Computed values

| Formula | System | Functional | Remark | E(+1/0) − EV, with EV of Si0.5Ge0.5 [eV] | E(+1/-1) − EV, with EV of Si0.5Ge0.5 [eV] | E(0/-1) − EV, with EV of Si0.5Ge0.5 [eV] |
|---|---|---|---|---|---|---|
| interstitial H near the SiO2/Si0.5Ge0.5(001) interface, with Si0.5Ge0.5 strained to match Si | site in a-SiO2 at 0.6 Å from interface no. 1, coordinated by 2 Si in the +1 state and by 1 Si in the -1 state | TASK | one site in one model; one charge is only metastable; its rebonding leaves an atom further out short of a bond; the same calculation in HSE06 missed its lab check | -0.08 | -0.06 | -0.05 |